Simulation summary

compound, symmetry, case, method, result
Zn5S4Se, "Cm, monoclinic", -, Stillinger-Weber (force field), cell volume per atom 21 Å³ per atom
Li2O, R-3m, "N substituting for O, under +2% of biaxial strain in the (111) plane, 12.5% N", PBEsol+D3(BJ), total magnetization of the cell 1 μ_B; maximum local spin moment 0.582 μ_B